1. amorphous SiO2 film surface with an areal OH density of 4.1/nm², reaction O-H* + MoCl5 → O-MoCl4* + HCl at a full inhibitor layer of phenylphosphonic acid (bound by PhPO3H2 + OH* → PC6H6O3* + H2O; 3.4 per nm²), less one molecule per cell,, in-plane cell area 1.45 nm²: rev-vdW-DF2//r2SCAN+rVV10 (remark: not checked against measurements; from a constrained structure, not a true saddle; one patch of a glass that a learned potential made; the slab has a lower form) transition-state energy (relative to the separated reactants) 0.77 eV, activation barrier (from the adsorbed state) 2.32 eV, shift of the transition-state energy by the inhibitor (inhibited less uninhibited surface, each at its best site) 1.08 eV
2. amorphous Al2O3 with 7.2 OH per nm², reaction O-H* + AlMe2(OiPr) → O-AlMe2* + iPrOH (AlMe2(OiPr) = isopropoxodimethylaluminium) at a full inhibitor layer of aniline (bound by aniline + OH* → C6H6N* + H2O; 4.5 per nm²), 1.11 nm² cell: rev-vdW-DF2//r2SCAN+rVV10 (remark: not checked against measurements; a higher saddle may lie on the way; one patch of a glass that a learned potential made; the slab has a lower form) transition-state energy (relative to the separated reactants) 2.60 eV, activation barrier (from the adsorbed state) 3.06 eV, shift of the transition-state energy by the inhibitor (inhibited less uninhibited surface, each at its best site) 4.75 eV
3. model native oxide of Cu: Cu2O(100), bridging OH coverage 5.6 per nm², reaction O-H* + HfCl4 → O-HfCl3* + HCl at a full inhibitor layer of (dimethylamino)trimethylsilane (bound by SiMe3(NMe2) + H* → SiC3H9* + C2H7N; 2.8 per nm²), in-plane cell area 1.43 nm²: rev-vdW-DF2//r2SCAN+rVV10 (remark: not checked against measurements; from a constrained structure, not a true saddle; the products lie above the transition state) transition-state energy (relative to the separated reactants) 1.12 eV, shift of the transition-state energy by the inhibitor (inhibited less uninhibited surface, each at its best site) 1.64 eV
4. clean Cu(111) surface, reaction MoCl5 → MoCl5* (between the inhibitors) at a full inhibitor layer of acetic acid (bound by AcOH → C2H3O2* + ½ H2; 6.7 per nm²), less one molecule per cell,, in-plane cell area 1.48 nm²: r2SCAN+rVV10 (remark: not checked against measurements; the inhibitors move aside, over an unknown barrier; the top may be a constrained point on the way into the layer) transition-state energy (relative to the separated reactants) -1.36 eV
5. amorphous Si3N4 surface with 4.3 NH2 nm⁻² and 4.3 NH nm⁻², reaction RuO4 → RuO4* (in which the surface's Si-N bond parts) at a full inhibitor layer of 1,2,4-triazole (bound by triazole + NH2* → C2H2N3* + NH3; 3.4 per nm²), less one molecule per cell,, in-plane cell area 1.16 nm²: optB88-vdW//r2SCAN+rVV10 (remark: not checked against measurements; from a constrained structure, not a true saddle; its edge-sharing tetrahedra may be unusually reactive; one patch of a glass that a learned potential made; the slab has a lower form) transition-state energy (relative to the separated reactants) 2.78 eV, activation barrier (from the adsorbed state) 3.49 eV, shift of the transition-state energy by the inhibitor (inhibited less uninhibited surface, each at its best site) 2.59 eV
6. clean W(110) surface, reaction [CH3S]* + HfCl4 → Cl* + [CH3S]HfCl3 at a full inhibitor layer of methanethiol (bound by MeSH → CH3S* + ½ H2; 8.1 per nm²), less one molecule per cell,, in-plane cell area 1.48 nm²: rev-vdW-DF2//r2SCAN+rVV10 (remark: not checked against measurements; a lower path may exist; the reference layer relaxed to a lower form) transition-state energy (relative to the separated reactants) 0.93 eV, activation barrier (from the adsorbed state) 1.29 eV
7. hydroxylated m-ZrO2(-111) surface (4.5 bridging OH/nm²), reaction BuSH → SBu* + H* (by S-H scission; BuSH = butanethiol), in-plane cell area 1.33 nm²: HSE06-D3(BJ)//r2SCAN+rVV10 (remark: r2SCAN+rVV10 missed its lab check on barriers) transition-state energy (relative to the separated reactants) -1.17 eV
8. clean Mo(110) surface, reaction [C4H9S]* + Mo(C6H6)2 → [C4H9S]Mo(C6H6)* + C6H6 at a full inhibitor layer of butanethiol (bound by BuSH → C4H9S* + ½ H2; 5.9 per nm²), less one molecule per cell,, in-plane cell area 1.54 nm²: optB88-vdW//r2SCAN+rVV10 (remark: not checked against measurements; a structure isn't fully relaxed; from a constrained structure, not a true saddle; its electronic state is in doubt) transition-state energy (relative to the separated reactants) 4.62 eV
9. bare TiN(100), reaction Ru(EtCp)2 → C14H17Ru* + H* (by C-H scission, on the surface's metal atoms; Ru(EtCp)2 = bis(ethylcyclopentadienyl)ruthenium) at a full inhibitor layer of butanethiol (bound by BuSH → C4H9S* + ½ H2; 5.6 per nm²), 1.78 nm² cell: optB88-vdW//r2SCAN+rVV10 (remark: not checked against measurements; from a constrained structure, not a true saddle; the inhibitors move aside, over an unknown barrier; the reference layer relaxed to a lower form) transition-state energy (relative to the separated reactants) 3.56 eV, shift of the transition-state energy by the inhibitor (inhibited less uninhibited surface, each at its best site) 3.35 eV
10. amorphous HfO2 film surface with an areal OH density of 6.7/nm², reaction O-H* + Ru(EtCp)2 → O-Ru(EtCp)* + EtCpH (Ru(EtCp)2 = bis(ethylcyclopentadienyl)ruthenium) at a full inhibitor layer of 3-hexyne (bound by hexyne + H* → C6H11*; 2.5 per nm²), in-plane cell area 1.19 nm²: rev-vdW-DF2//r2SCAN+rVV10 (remark: not checked against measurements; from a constrained structure, not a true saddle; one patch of a glass that a learned potential made) transition-state energy (relative to the separated reactants) 2.08 eV, activation barrier (from the adsorbed state) 2.74 eV, shift of the transition-state energy by the inhibitor (inhibited less uninhibited surface, each at its best site) 1.26 eV
11. bare Ru(0001), reaction Ru(EtCp)(NC4H4) → Ru(EtCp)* + NC4H4* (Ru(EtCp)(NC4H4) = (ethylcyclopentadienyl)(pyrrolyl)ruthenium) at a full inhibitor layer of aniline (bound by aniline → C6H6N* + ½ H2; 1.9 per nm²), less one molecule per cell,, 1.57 nm² cell: r2SCAN+rVV10 (remark: not checked against measurements) transition-state energy (relative to the separated reactants) -2.88 eV, activation barrier (from the adsorbed state) 0.77 eV, shift of the transition-state energy by the inhibitor (inhibited less uninhibited surface, each at its best site) 0.72 eV, reaction energy (from the separated reactants to the adsorbed products) -3.01 eV
12. clean Pt(111) surface, reaction [C6H7N]* + Ru(tmm)(CO)3 → [C6H7N]Ru(tmm)(CO)2* + CO (Ru(tmm)(CO)3 = tricarbonyl(trimethylenemethane)ruthenium) at a full inhibitor layer of aniline (bound by aniline → aniline*; 1.8 per nm²), in-plane cell area 1.67 nm²: rev-vdW-DF2//r2SCAN+rVV10 (remark: not checked against measurements; a spectator ligand has slipped on or left its metal; an unconfirmed saddle) transition-state energy (relative to the separated reactants) 0.01 eV, activation barrier (from the adsorbed state) 0.58 eV
13. sp²-bonded amorphous BN, reaction B-N + NH3 → B-NH2 + H-N of one molecule with one B-N bond, attack at the B of one BN3 unit, 1.5 Å bond taken as typical, leaving N shared by 3 B at 114° and 115° to this bond: PBE0-D3(BJ) on r2SCAN+rVV10 geometries (remark: barely checked against measurements; the glass is a bond-switching model; probably about 0.2 eV too low, to judge by coupled cluster on molecules; the highest of 2 saddles) transition-state energy (relative to the free gas and the empty glass) 1.88 eV